Calculated properties

With DFT-r2SCAN, we obtain for cubic Hf2RuZn (No. 225) a bulk modulus of 162 GPa. Calculations on Ti4Ni2O (Fd-3m) with DFT-r2SCAN yield a bulk modulus of 170 GPa. Calculations on rhombohedral HfTaC2 (No. 166) with DFT-r2SCAN yield a bulk modulus of 294 GPa. Calculations on hexagonal Ti2Ni3Si (No. 194) with DFT-r2SCAN yield a bulk modulus of 198 GPa. With r2SCAN+rVV10, we obtain for In3ClF2 (P4/nmm) a bulk modulus of 19 GPa. With DFT-r2SCAN, we obtain for Heusler Ni2TaAl a bulk modulus of 211 GPa. With DFT-r2SCAN, we obtain for trigonal Na2AlSi3ON5 (No. 144) a bulk modulus of 179 GPa. With DFT-PBEsol, we obtain for hexagonal ZrWSi (No. 189) a bulk modulus of 201 GPa.